First-principles data

Pb3SiS8 (R-3m) (+0.8% equibiaxial strain in (0001)) was studied in LDA, where its calculated electronic band gap equals 0.00 eV.

PdAu (Pm-3m) (keeping the PdCu lattice) was studied in PBEsol, where its DOS near EF (about ±0.2 eV) equals 0.517 states/eV per atom.

Within PBEsol, BAl3As4 (Amm2) (+1.5% equibiaxial strain in (100)) is found to have a maximum distance from B to its first-shell neighbors of 2.266 Å and a strain perpendicular to the (100) plane of -0.839 %.

Within PBE, 4H-ZnSe (P6_3mc) is found to have a calculated electronic band gap of 1.17 eV. Measurements on ZnSe (F-43m) find a band gap of 2.6 eV (0 K).

TlZnLaMoO6 (F-43m) was studied in LDA, where its calculated electronic band gap equals 1.39 eV.

FeSeS (Pmn2_1) (-2.4% equibiaxial strain in (100)) was studied in PBEsol, where its E_strain equals 19.06 meV atom⁻¹ and its direction-averaged in-plane stress σip (positive for tension) equals -8.914 GPa.

Within PBE, TiHf2VO8 (Pmmm) is found to have a net spin moment of 0.08 μB/atom.

CuSbCl4 (P2/m) was studied in PBEsol+D3, where its formation enthalpy equals -0.74 eV/atom.